## gas-phase dissociative electron attachment e⁻ + NiCl2(NCMe) → NiCl2⁻ + MeCN, NCMe: acetonitrile
ωB97M-V//ωB97X-D3(BJ) results
remark: not checked against measurements
thermodynamic threshold (T = 0 K): -2.05 eV

## clean Mo(110) surface, bis(ethylcyclopentadienyl)ruthenium adsorbed on a full inhibitor layer of aniline (bound by aniline → C6H6N* + ½ H2; 2.6 per nm²), 1.54 nm² cell
r2SCAN+rVV10 results
closest-contact distance r_min from adsorbate H to inhibitor H: 2.12 angstrom
z-position of the precursor Ru relative to the top heavy atom of the undisturbed layer: 4.6 angstrom
net charge of the adsorbed molecule by Bader charge analysis: 0.00 e

## the reaction cyclo[CH2CH2CH2CH2CH2]* → cyclo[CH2CH2CH2CH2CH]* + H* on Co/Si-terminated CoSi(100)
RPBE//rev-vdW-DF2 results
remark: not checked against measurements
reaction energy at infinite separation of the adsorbed species: 0.45 eV

## amorphous indium zinc oxide (In:Zn = 1:1 in atomic ratio) with interstitial hydrogen
HSE06 (relaxed in HSE06) results
remark: a learned potential made the glass; not checked against measurements; the RPA puts such levels lower in energy
inter-sample SD of the (+1/-1) defect transition level from each charge state's minimum-energy site (non-hydride configurations excluded at q = -1): 0.14 eV

## the gas-phase dissociative electron attachment e⁻ + SiH2(OtBu) → SiH2⁻ + OtBu
CCSD(T)//ωB97X-D3(BJ) results
remark: not checked against measurements
thermodynamic threshold (T = 0 K): 2.73 eV

## otherwise clean InP(001) with the (2×4) mixed-dimer reconstruction, reaction AsH3(g) + CH3* → AsH2* + CH4(g) (exchange with a surface group; the molecule's H atom bonds to the surface group's C atom, and the rest of the molecule stays on the surface) at a surface In atom, a neighbouring P bears H, 2.77 nm² cell
HSE06-D3(BJ)//r2SCAN+rVV10 results
remark: not checked against measurements
activation energy from the adsorbed state: 1.28 eV
apparent barrier referenced to separated reactants: 0.86 eV
barrier for the back reaction of the adsorbed products: 2.26 eV
energetic span δE, max(Ej − Ei) with state j after state i, desorption included: 1.28 eV

## bare Cu(100), ordered monolayer of the phosphonic acid C11H25O3P (R-PO(OH)2 → RPO3H* + ½ H2, R = undecyl), 5.26 molecules per nm², 2 per cell
BEEF-vdW on rev-vdW-DF2 geometries results
remark: not checked against measurements; a proton has passed between the heads, so the equation gives their average form
reaction energy per molecule relative to the uncoated surface and gas-phase molecules (negative = favorable): -1.82 eV

## the gas-phase reaction Rh(EtCp)(cod) → Rh(CH3)(cod) + cyclo[C(CH2)CHCHCHCH], cod: 1,5-cyclooctadiene
transition-state theory on r2SCAN-D4//PBE0-D3(BJ) with Lindemann falloff results
remark: the same calculation in ωB97M-V missed its lab check on main-group rates; the saddle lies below the separated products; a bond opens before this saddle, over an unknown barrier
log₁₀ kub (s⁻¹), upper bound at T = 300 °C and p(N2) = 100 Pa: -10.3

## amorphous In-Ga-Zn oxide (In:Ga:Zn = 2:1:1), O atom (bonded to 3 In and 1 Zn; 3.83 Å from the defect) at interstitial H (charge +1; as a hydroxyl; nearest metals Ga at 2.5 Å, Zn at 2.6 Å, In at 2.7 Å, Zn at 2.8 Å and In at 3.0 Å)
r²SCAN results
remark: not checked against measurements; a learned potential made the glass; includes a lasting rearrangement of the glass; without the cell's charged background, about 0.2 eV higher per unit of positive charge; with the core hole its sign may differ
initial-state oxygen 1s core-electron binding energy minus its mean value in the film without defects: 0.43 eV
initial-state contribution to the O 1s binding energy shift, referenced to the same atom with no defect present: 0.15 eV

## organosilicate glass (SiCOH) with CH3/Si = 1/3 (Si30C10O55H30 model), reaction Si-O + HF → Si-F + H-O of one molecule with one Si-O bond, at one 1.61 Å bond picked as typical, with the attacked Si bonded to 4 O, and the leaving O to 2 Si at an angle of 132° to the bond
rev-vdW-DF2 on r2SCAN+rVV10 geometries results
remark: not checked against measurements; the glass is a bond-switching model
pre-reactive complex energy relative to the separated reactants (free molecule and empty glass): -0.39 eV

## wurtzite AlN with 8.33% Mg and 8.33% Zr on the cation sublattice, (0001) film at +2% biaxial strain, one quasi-random Al40Mg4Zr4N48 cell
DFT-LDA results
remark: the same calculation in r2SCAN+rVV10 missed its lab check
squared thickness-mode coupling factor k_t²: 22.2 %

## reaction Ta((CH3)3CN)(N(CH3)2)* → Ta(N(CH3)2)* + (CH3)3CN* on Al-terminated Al3Ta(110)
harmonic transition-state theory on r2SCAN+rVV10//rev-vdW-DF2 results
remark: the same calculation in rev-vdW-DF2 missed its lab check on barriers
log10(kf/s⁻¹) at 200 °C: -6.7
log10(kf/s⁻¹) at 300 °C: -3.3
log10(kf/s⁻¹) at 400 °C: -0.8
log₁₀(k_−1/s⁻¹), reverse step, per site with θ = 1 for each reacting adsorbate, T = 300 °C: 5.4